DFT results

a van der Waals heterostructure of monolayer MoSe₂ on polar monolayer In₂S₃ (α-In₂Se₃ structure) (2×2 on √3×√3 cells, rotated by 30°, the polar layer strained to fit, as the polar layer's dipole switches from away from MoSe2 to toward it) was studied in rev-vdW-DF2 with spin-orbit coupling (remark: not checked against measurements; rough, as the gap is nearly or fully closed), where its Δ[E_CBM(MoSe₂) − E_CBM(polar layer)] equals -1.126 eV and its Δ[⟨φ⟩(MoSe₂ atoms) − ⟨φ⟩(polar-layer atoms)] equals 1.145 V.